Task: estimate the BEEF-vdW result for carbon at the boron position (CB) in orthorhombic B1 Ni2 Pd1 [Cmcm] (1 in 6).
Answer: energy of substitution 1.8 eV

Task: estimate the r2SCAN meta-GGA result for gallium at the tin position (GaSn) in tetragonal Bi1 La6 Sn1 [P4/mmm] (1 in 4).
Answer: a 5.041 Å, c 10.10 Å, average bond length at the dopant site (12 nearest neighbors) 3.497 Å and change in average atomic volume -0.704 %

Task: estimate the r2SCAN meta-GGA result for the (010) surface of monoclinic Cs2 F4 H2 Si1 [C2/m] (11.8 Å film).
Answer: electron affinity χ 1.0 eV

As measured, undoped BaSi2 (orthorhombic, BaSi2 type, Pnma) has a band gap of 1.3 eV (300 K, indirect; one of two listed values).
Task: estimate the HSE06 hybrid DFT result for sodium at the silicon position (NaSi) in cubic BaSi2 (barium disilicide) [P4_332] (1 in 16).
Answer: theoretical largest eigenvalue gap in the neighborhood of the Fermi level 0.431 eV and theoretical energy separation between the highest filled and lowest empty states 0.000 eV